Within PBEsol + Landauer transport, P at the (11-22)[1-100] symmetric tilt boundary in hexagonal close-packed Ru (substitutional solute on the Ru site, 1.06 atoms nm⁻²) (remark: the same calculation in r2SCAN missed its lab check on pure metals' clean boundaries; may not be converged) is found to have a solute-induced increase in specific grain boundary resistance of 0.087 fΩ m², a RA product of 0.481 fΩ m², an average reflection probability R of 44.6 % and a Landauer conductance per unit area of 0.9272 ×10¹⁵ S/m². Within PBEsol + Landauer transport, zinc on the Ni sublattice at the Σ3 (112)[1-10] symmetric tilt grain boundary in NiAl with the CsCl structure (solute coverage 2.49 atoms/nm²) (remark: the same calculation in r2SCAN missed its lab check on pure metals' clean boundaries; may not be converged) is found to have a solute-induced increase in specific grain boundary resistance of 0.030 fΩ m², a RA product of 0.311 fΩ m², an average reflection probability R of 24.6 % and a Landauer conductance per unit area of 0.7912 ×10¹⁵ S/m².